First-principles data

LaAg2Ga2 [I4/mmm, no. 139] by r²SCAN => D_calc 7.790 g/cm^3, avg. NN distance rNN 2.714 Å, lattice parameter a 4.489 Å, cell parameter along the c axis 10.45 Å, mean Ga-site bond distance (CN = 5) 2.601 Å
InGaSe3 [Cc, no. 9] by GGA-PBEsol => ΔHf -0.52 eV/atom